Computed values

With r²SCAN+rVV10, we obtain for La3O4I [P4/mmm] a volume per atom of 20.6 A^3/atom. With r²SCAN+U, we obtain for FeMnNaO3 [P3m1, No. 156] a volume per atom of 10.9 A^3/atom. With r²SCAN, we obtain for Ga4Ba3Ge2H4 [P3m1, No. 156] a volume per atom of 19.9 A^3/atom. With r²SCAN, we obtain for Fe2Ni2SiP [P21/m] a volume per atom of 11.3 A^3/atom.